* O6Rb2SSeZn (R-3m): SevenNet-0 (machine-learned potential) average volume per atom 15.9 A^3/atom
* Al8Lu2V (P4/mmm): PBE magnetic moment per atom 0.02 μB per atom
* V2TaTiC4 (P2/c), -1.5% biaxial strain in the (100) plane: r²SCAN electronic density of states near the Fermi level (within about 0.4 eV) 0.388 states/eV per atom, total energy per atom referenced to zero strain 9.203 meV atom⁻¹, mean in-plane stress σ∥ (positive = tensile) -10.31 GPa
* AsBa2BiZn (Ima2): PBE distance from Bi to its farthest first-shell neighbor 2.905 Å
* GaInPSb (R3m): LDA electronic density of states near the Fermi level (within about 0.2 eV) 0.147 states/eV per atom
* BaCaTi2O6 (Amm2), on the lattice of BaSrTi2O6: PBEsol electron effective mass m* 0.71 m0
* BaSrHf2O6 (Amm2): r²SCAN (remark: doubtful) directionally averaged hole effective mass (harmonic mean) 1.301 m0
* SeSn (P4_2/mmc), on the lattice of PtSe: r²SCAN (remark: doubtful) electronic density of states near the Fermi level (within about 0.2 eV) 0.472 states/eV per atom
* H2KNaTe2 (Pm), +2.4% uniaxial strain along [010]: WC directionally averaged hole effective mass (harmonic mean) 0.545 m0, total energy per atom referenced to zero strain 0.404 meV atom⁻¹, uniaxial tensile stress (negative in compression) 0.135 GPa
* Ti6CN5 (C2/m), +1.5% biaxial strain in the (100) plane: r²SCAN distance from N to its farthest first-shell neighbor 2.199 Å, perpendicular strain ε⊥ along the (100) normal -0.871 %
* Al2N5Sc3 (R-3m), +2.4% biaxial strain in the (0001) plane: PBE theoretical minimum direct band gap 1.704 eV
* Mg4SrZr (P-6m2): PBE (remark: doubtful: it includes the strain energy of another functional's geometry) E_form 0.10 eV atom⁻¹
* Pd2SSe3 (P2_1): rev-vdW-DF2 minimum distance from Pd to its nearest neighbors 2.374 Å, distance from Pd to its farthest first-shell neighbor 2.497 Å
* NbSe8W3 (P-6m2), +1% biaxial strain in the (0001) plane: r2SCAN+rVV10 softest optical mode frequency at q = 0 (negative if unstable) 14.53 cm^-1
* IrRu (P-6m2): r²SCAN (remark: doubtful: it includes the strain energy of another functional's geometry) ΔE (vs. P4/mmm phase) 7.54 meV atom⁻¹
* BGa2P3 (Imm2), -1.5% biaxial strain in the (001) plane: HSE06@PBE theoretical minimum direct band gap 1.885 eV
* AgInMg2Se4 (Cm): MACE-MPA-0 (machine-learned potential) bulk modulus B0 42 GPa
* CdS2Zn (P3m1): LDA average volume per atom 21.0 A^3/atom
* BiMn6Sn (P-6m2), -2% biaxial strain in the (11-20) plane: PBE perpendicular strain ε⊥ along the (11-20) normal 1.753 %
* Ge5N8Sn (R-3m): PET-OMat-S+D3(BJ) (machine-learned potential) elastic modulus C44 137.3 GPa
* C2GeTl4 (R3m): rev-vdW-DF2 average volume per atom 23.1 A^3/atom
* B2 PdTi (Pm-3m): PBEsol electronic density of states near the Fermi level (within about 0.2 eV) 1.514 states/eV per atom, average electron speed at the Fermi level 3.675 10⁵ m/s
* Al2Cu (P-3m1), -2% biaxial strain in the (0001) plane: LDA (remark: without LO-TO splitting) highest optical phonon frequency at Γ 352 cm^-1
* D0a MoNi3, +2.25% shear strain between [010] and [001]: r²SCAN electronic density of states near the Fermi level (within about 0.2 eV) 0.719 states/eV per atom
* H4K2Mg (I4/mmm), +3.6% biaxial strain in the (001) plane: PBEsol εs 9.1
* ZrTiO4 (I-4m2), +1.6% biaxial strain in the (001) plane, other dimensions held: rigid-ion Morse (force field) total energy per atom referenced to zero strain 10.36 meV atom⁻¹, mean in-plane stress σ∥ (positive = tensile) 7.621 GPa
* rock-salt SSr, +3% uniaxial strain along [001], other dimensions held: PBEsol (remark: doubtful) electron effective mass m* 0.41 m0
* LaPd2Sn (P4/mmm): PET-MAD-S 1.6 (machine-learned potential) elastic modulus C44 6.80 GPa, Poisson's ratio νH in the Hill approximation 0.407, speed of sound (longitudinal, polycrystalline) 3.368 km s⁻¹, polycrystalline transverse sound velocity 1.332 km s⁻¹, Debye temperature from elastic wave velocities 161.7 K
* MoO6W (P4mm), -1.2% uniaxial strain along [110]: PBE (remark: doubtful: the cells may differ in a second way, such as a distortion that only some of them made, so their differences needn't come from the stated change) nearest-neighbor distance averaged over all atoms 1.811 Å, distance from O to its farthest first-shell neighbor 1.921 Å
* PtSe4Zr (P2/m), +3.38% shear strain between [001] and [010]: rVV10 total energy per atom referenced to zero strain 2.262 meV atom⁻¹, shear stress 0.872 GPa
* MgAg2 (Immm), -1.5% uniaxial strain along [001]: r²SCAN (remark: without LO-TO splitting) highest optical phonon frequency at Γ 224 cm^-1
* Cd2OTe (P3m1): PBE average volume per atom 25.4 A^3/atom